Simulation summary

| crystal | system | theory | remark | quadrupole coupling C_Q of ¹¹⁵In [MHz] |
|---|---|---|---|---|
| low-density a-InGaZnO₄ (ρ = 5.24 g/cm³) | In atom (bonded to 5 O at 2.02 to 2.35 Å), defect-free, quenched sample 5 | r²SCAN with semicore states | such values missed their lab check, which had only other elements; a learned potential made the glass | 261 |